Computed values

Formula, Space group, System, Method, Remark, Formation energy E_f [eV]
Ge5Si2C, Cmm2, "neutral Va_C, vs. pure elements, 32 atoms/cell", LDA, doubtful: it includes the strain energy of another functional's geometry, -0.91
Zr3TiMoC5, Cm, "neutral Va_C (site 3 of 5), vs. pure elements, 30 atoms/cell", PBEsol, -, 0.54
Y2VAsO8, I-4m2, "neutral Va_Y (site 1 of 2), vs. pure elements, 36 atoms/cell", PBEsol, -, 15.99
LiAgPb2Cl6, R3, "neutral Ag-on-Pb antisite (site 1 of 2), 40-atom cell, from the pure elements", AM05, doubtful: it includes the strain energy of another functional's geometry, 2.90
SrRuCuO5, C2/c, "neutral Va_Sr, vs. pure elements, 32 atoms/cell", r2SCAN+SOC, doubtful: it includes the strain energy of another functional's geometry, 8.15
CaMg3O4, Pmmm, "neutral O interstitial, 32-atom cell, from the pure elements", BEEF-vdW, -, 0.70
HfPdSi, P31m, "neutral Pd_Si (next to 3 Hf and 6 Pd), vs. pure elements, 27 atoms/cell", MACE-MPA-0 (machine-learned potential), -, 0.64
La2NiAg, P21/m, "neutral Va_Ag, vs. pure elements, 32 atoms/cell", r2SCAN+SOC, doubtful: it includes the strain energy of another functional's geometry, 0.79